{"compound": "surface reaction Si₂H₆_ads → SiH₃SiH₂_ads + H_ads on Mo(110) with 10.7 × 10¹⁴ cm⁻² of preadsorbed O", "system": "1.12 nm² cell", "method": "rev-vdW-DF2", "remark": "not checked against measurements; the layer rearranges into a higher form than its reference, and a lower one may exist; an adsorbate has partly split; an adsorbed state may be short-lived; it may split as it lands; the layer rearranges into a lower form than its reference; the layer has a lower arrangement that the search missed", "reaction energy (each species adsorbed separately) [eV]": -1.07}
{"compound": "interstitial H in amorphous In-Ga-Zn oxide (In:Ga:Zn = 1:2:1)", "system": "171-atom sample no. 2", "method": "HISS + transition-state theory with r2SCAN prefactors", "remark": "a learned potential made the glass; the activation energy is too high, to judge by measurements; the highest saddle's energy is only estimated", "log10 of the defect's diffusivity in cm²/s (charge +1, at 100 °C)": -19.5, "log10 of the defect's diffusivity in cm²/s (charge +1, at 200 °C)": -15.6, "log10 of the defect's diffusivity in cm²/s (charge +1, at 300 °C)": -13.2, "log10 of the defect's diffusivity in cm²/s (charge +1, at 400 °C)": -11.5}
{"compound": "TiCpNCl adsorbed on N/Ti-terminated TiN(100)", "method": "r2SCAN+rVV10//rev-vdW-DF2", "remark": "the same calculation in rev-vdW-DF2 missed its lab check", "formation energy (against Ti(s), CH4(g), HCl(g), NH3(g) and H2(g)) [eV]": 2.00}
{"compound": "an adlayer of NH3 on Rh(211)", "system": "1.07 nm² cell", "method": "harmonic free energies on optB88-vdW//rev-vdW-DF2", "remark": "rough, and ignores reactions", "equilibrium coverage (200 °C, under 10 Pa of NH3) [per nm²]": 0.9, "equilibrium coverage (300 °C, under 10 Pa of NH3) [per nm²]": 0.0, "equilibrium coverage (400 °C, under 10 Pa of NH3) [per nm²]": 0.0}
{"compound": "clean w-ZnO(10-10)", "system": "ligand transfer O* + MoF6 → O-MoF5* + F*, which hands F to a top Zn atom (originally bonded to 3 O), 1.34 nm² cell", "method": "HSE06-D3(BJ)//r2SCAN+rVV10", "remark": "not checked against measurements", "adsorption energy before reaction (negative if bound) [eV]": -2.22, "reaction energy (from the separated reactants to the product) [eV]": -1.98}
{"compound": "perovskite SrTiO3 with 1 Zr for Ti in 4 formula units", "system": "(110) film at 0% biaxial strain, space group P1", "method": "GGA-PBEsol", "remark": "not checked against measurements; for one orientation of the dopants", "strain energy relative to the stress-free cell [meV per formula unit]": 2.8, "mean in-plane stress (positive if tensile) [GPa]": -0.7}
{"compound": "w-AlN", "system": "Siᵢ defect, in the growth that favours it most, with chemical potentials relative to the elements of 0 eV for Si", "method": "r2SCAN with HSE06 band edges", "remark": "a lower state may be missing; an unsure finite-size correction; not checked against measurements", "formation energy with Fermi level at valence band top (charge +3) [eV]": 0.19, "formation energy with Fermi level at valence band top (charge +2) [eV]": 2.19, "formation energy with Fermi level in mid gap [eV]": 7.79}
{"compound": "amorphous In-Ga-O with In:Ga = 1:5", "system": "In atom (neighbours O at 2.08, 2.09, 2.10, 2.31, 2.44 and 2.61 Å; nearest metal Ga at 3.11 Å; 6.82 Å from the defect) at an O vacancy holding one H (charge 0; as H on metal; the missing O was bonded to 3 Ga; nearest metals Ga at 1.6 Å, Ga at 1.9 Å, Ga at 2.3 Å, Ga at 3.4 Å and Ga at 3.6 Å)", "method": "r²SCAN", "remark": "a learned potential made the glass; this form is never the stable one in HSE06", "net s spin on the atom (in its PAW sphere) [electrons]": 0.002, "net p spin on the atom (in its PAW sphere) [electrons]": 0.001, "net d spin on the atom (in its PAW sphere) [electrons]": 0.001}
{"compound": "wurtzite ZnO with Sc on 4.17% of the cation sites and compensating vacancies on 2.08% of the cation sites", "system": "stress-free, one quasi-random Zn45Sc2O48 cell, single domain", "method": "HSE", "remark": "not checked against measurements", "elastic constant C11 [GPa]": 199, "elastic constant C12 [GPa]": 113, "elastic constant C13 [GPa]": 95, "elastic constant C33 [GPa]": 170, "elastic constant C44 [GPa]": 42}
{"compound": "reaction SiCl₂F₂(a) → SiClF₂(a) + Cl(a) on δ-Ni₂Si(100), Ni termination, b < a < c axis convention", "method": "rev-vdW-DF2", "remark": "this method missed its lab check", "activation barrier from the adsorbed reactant [eV]": 0.27, "energy of the transition state relative to the gas-phase reactant [eV]": -0.48}
{"compound": "methylated amorphous SiO₂ as a model for SiOCH, with 2.8 Si–CH₃ nm⁻² and 1.4 OH nm⁻²", "system": "reaction O-H* + SiPh(OMe)3 → O-SiPh(OMe)2* + MeOH (SiPh(OMe)3 = trimethoxy(phenyl)silane), 1.45 nm² cell, gas at 10 Pa", "method": "transition-state theory on rev-vdW-DF2//r2SCAN+rVV10", "remark": "this method missed its lab check on sticking probabilities; one patch of a glass that a learned potential made; the slab may have a lower form", "log10 of the net rate per site in s⁻¹, ignoring competing reactions (150 °C)": -7.4, "log10 of the net rate per site in s⁻¹, ignoring competing reactions (250 °C)": -6.8, "log10 of the net rate per site in s⁻¹, ignoring competing reactions (350 °C)": -6.4, "log10 of the net rate per site in s⁻¹, ignoring competing reactions (450 °C)": -6.1}
{"compound": "HCl-treated amorphous Al₂O₃ (bare before treatment, 14.4 HCl/nm² adsorbed)", "system": "1.11 nm² cell", "method": "r2SCAN+rVV10", "remark": "a rebuilt layer, which a real surface needn't reach; from a provisional projection; one patch of a glass that a learned potential made", "mean ICOHP of the intact back bonds to Al before the modification (surface O bonded to 1 H of the added atoms) [eV]": -6.37, "mean ICOHP of the intact back bonds to Al after the modification (surface O bonded to 1 H of the added atoms) [eV]": -5.39}
{"compound": "single Fe atom on unsupported graphene with a six-carbon hole (one ring) functionalized with F, one per rim atom on all 6 rim atoms", "method": "HSE06+rVV10 on r2SCAN+rVV10 geometries", "remark": "the same calculation in r2SCAN+rVV10 missed its lab check", "energy relative to the free atom (at the transition state for passing through) [eV]": 0.52, "energy relative to an adatom on the pristine sheet (at the transition state for passing through) [eV]": 0.66}
{"compound": "cleavage of the Si(GeH₃)Cl₂–Cl bond in gas-phase Si(GeH₃)Cl₃", "method": "B2GP-PLYP-D3(BJ)//ωB97X-D3(BJ)", "remark": "not checked against measurements", "bond dissociation energy at 0 K [eV]": 4.53}
{"compound": "Al₉Co₂", "space_group": "P2₁/c, No. 14", "system": "r2SCAN structure, axes a < b < c", "method": "GGA-PBEsol", "product ρλ of resistivity and mean free path (constant mean free path, from the conductivity's mean over directions) [×10⁻¹⁶ Ω m²]": 25.1}
{"compound": "amorphous InGaZnO₄ (a-InGaZnO₄)", "system": "Zn atom (bonded to 3 O; to 4 O without the defect; 2.10 Å from the defect) at an O vacancy (charge 0; the missing O was bonded to 2 Ga and 1 Zn; nearest metals In at 2.1 Å, Zn at 2.1 Å, Ga at 2.2 Å, Ga at 2.9 Å and In at 3.2 Å)", "method": "r²SCAN", "remark": "such values missed their lab check; a learned potential made the glass", "quadrupole coupling C_Q of ⁶⁷Zn [MHz]": 13.2, "field-gradient asymmetry η": 0.71}
{"compound": "pyridine adsorbed on bare CoSi2(111), ending in a Si-Co-Si trilayer", "system": "coverage 0.91 per nm², intact", "method": "rev-vdW-DF2", "remark": "not checked against measurements", "adsorption energy (negative if bound) [eV]": -1.23}
{"compound": "amorphous In-Ga-O with In:Ga = 3:1", "system": "O atom (bonded to 1 In and 2 Ga; 2.69 Å from the defect) at an O vacancy holding one H (charge +1; as H on metal; the missing O was bonded to 3 In and 1 Ga; nearest metals In at 2.0 Å, In at 2.2 Å, In at 2.3 Å, Ga at 2.9 Å and In at 3.7 Å)", "method": "HSE06 on r2SCAN geometries", "remark": "such values missed their lab check; a learned potential made the glass", "quadrupole coupling C_Q of ¹⁷O [MHz]": 6.64}
{"compound": "Si_Al–C_N pair at the 180° (10-10) domain wall in wurtzite AlN", "system": "the zigzag inversion boundary IDB*, charge 0, defect at (0.333, 0.667, 0) and (-0.333, 0.333, 0) of the non-polar parent's cell, one defect per 93 Å² of wall, wall moving held flat", "method": "r2SCAN+rVV10", "remark": "not checked against measurements", "highest overall climb for the wall to pass the defect (easier direction) [eV]": 3.414, "highest overall climb for the wall to pass the defect (harder direction) [eV]": 3.468, "barrier for the same area of wall without the defect [eV]": 3.109}
{"compound": "ZrO₂ in the polar orthorhombic Pca2_1 structure with Mo replacing 12.5% of the cations and 6.25% of the cation sites left empty for charge compensation", "system": "stress-free, one quasi-random Zr26Mo4O64 cell, uniform polarization reversal with oxygen crossing the cation planes, through Pbcm", "method": "GGA-PBEsol", "remark": "not checked against measurements", "switching barrier [meV per formula unit]": 134.2, "energy of the reversed state relative to the start, with the dopants left in place [meV per formula unit]": -5.4, "spontaneous polarization (half the charge switched along c) [μC/cm²]": 82.8}
{"compound": "the gas-phase ion-pair formation e⁻ + Rh(PF3) → Rh⁺ + PF3⁻ + e⁻", "method": "PBE0-D3(BJ)//ωB97X-D3(BJ)", "remark": "not checked against measurements; an atom's spin-orbit lowering may be too small", "thermochemical threshold energy at 0 K [eV]": 9.90}
{"compound": "oxidation of Si(GeH₃)₃-H (a cluster analogue of SiGe) at its Si-H bond by ethaneperoxoic acid in aqueous media", "system": "3 further explicit waters, etchant at 1 mol/L, one-step oxidation", "method": "PBE0-D3(BJ)/SMD//B3LYP-D4", "remark": "this method missed its lab check; the change with temperature is unreliable; B3LYP-D4 and ωB97M-V disagree, so the saddle may be misplaced", "log10 of the Eyring rate per bond in s⁻¹ (80 °C, 1 mol/L of etchant)": -4.5}
{"compound": "wz-AlN with a cation-site Sc concentration of 50%", "system": "(0001) film at 0% biaxial strain, one quasi-random Al24Sc24N48 cell, uniform polarization reversal through the layered hexagonal structure", "method": "r2SCAN+rVV10", "spontaneous polarization (half the charge switched along c) [μC/cm²]": 80.2, "mean travel of the anions relative to the cations [Å]": 0.759, "effective charge of an anion over its travel [e]": -3.15}
{"compound": "bare (110) surface of rutile TiO₂", "system": "reaction Ti(CF3COO)* + CF3COOH(g) → Ti(CF3COO)2* + H* (on O) at a top Ti atom (originally bonded to 5 O), 1.15 nm² cell", "method": "RPBE//r2SCAN+rVV10", "remark": "not checked against measurements; a state may be metastable; sensitive to the slab's thickness", "reaction energy of the ligand's uptake [eV]": 0.44}
{"compound": "Ga-site vacancy in a freestanding two-dimensional GaTe monolayer", "method": "r2SCAN+rVV10", "remark": "such values missed their lab check", "transition level above valence band (+1/0) [eV]": -0.14, "transition level below conduction band (+1/0) [eV]": 1.98, "transition level relative to the vacuum level (+1/0) [eV]": -5.67, "transition level above valence band (0/-1) [eV]": 0.68, "transition level below conduction band (0/-1) [eV]": 1.17, "transition level relative to the vacuum level (0/-1) [eV]": -4.86}
{"compound": "brookite TiO₂ with 2 La substituting for Ti and 1 O vacancy per 16 formula units", "system": "lowest arrangement found, stress-free, space group P1", "method": "HSE06 on r2SCAN+rVV10 geometries", "remark": "not checked against measurements; the brookite cell is partly reconstructed; the brookite cell's phonons weren't tested", "calculated band gap [eV]": 4.10}
{"compound": "ZrO₂ (polar orthorhombic, Pca2_1) co-doped with La on 6.25% and Ti on 3.12% of cation sites, with charge-compensating vacancies on 1.56% of the O sublattice", "system": "stress-free, one quasi-random Zr29La2TiO63 cell, lowest unconstrained path found for polarization reversal in 32 formula units", "method": "GGA-PBEsol", "remark": "not checked against measurements", "switching barrier [meV per formula unit]": 12.5}
{"compound": "Br-adsorbed Cu(110) (θ = 5.6 Br/nm², initially adsorbate-free surface)", "system": "0.72 nm² cell", "method": "r2SCAN+rVV10", "mean Bader charge (added Br bonded to 2 Cu) [e]": -0.42, "mean Br-Cu bond length (added Br bonded to 2 Cu) [Å]": 2.349}
{"compound": "wz-GaN with a cation-site In concentration of 8.33%", "system": "(0001) film at -2% biaxial strain, one quasi-random Ga44In4N48 cell", "method": "DFT-LDA", "remark": "not checked against measurements", "electromechanical coupling kt² [%]": 1.0}
{"compound": "gas-phase dissociation WF6(NMe3) → WF5(NMe3) + F", "method": "PBE0-D3(BJ)//ωB97X-D3(BJ)", "remark": "not checked against measurements", "bond dissociation energy at 0 K [eV]": 3.72}
{"compound": "substitutional Al_Hf in the TiN(001)-electrode/a-HfO₂/TiN(001)-electrode stack", "system": "8.8 Å from the electrode's outer plane at interface 2, in the amorphous HfO2, at a site bonded to 6 O, 8.6×10¹³ per cm²", "method": "r²SCAN", "remark": "one site in one model; not checked against measurements", "formation energy at the electrode's Fermi level (against fcc Al and hcp Hf) [eV]": 1.04}
{"compound": "gas-phase reaction SiCl3(NEt2) → SiHCl3 + EtN=CHMe", "method": "r2SCAN-D4//PBE0-D3(BJ)", "remark": "not checked against measurements", "reaction enthalpy at 298 K [kJ/mol]": 146.8}